Al5PAs3Sb (space group Imm2, orthorhombic) was studied in PET-MAD-S 1.6+D3(BJ) (machine-learned potential), where its atomic volume equals 23.3 Å³ per atom.

Within HSE06 hybrid DFT, CsCuC2 (space group P42/mmc) is found to have a calculated E_g (direct) of 2.818 eV.

half-Heusler TiPtGe (uniaxial [110] strain of -0.75%) was studied in r2SCAN meta-GGA, where its static ε_r equals 22.4.

Within DFT-LDA, Zn2Cd2SeS2Te (space group Cm, monoclinic) (remark: doubtful: it includes the strain energy of another functional's geometry) is found to have an enthalpy of formation of -0.54 eV/atom.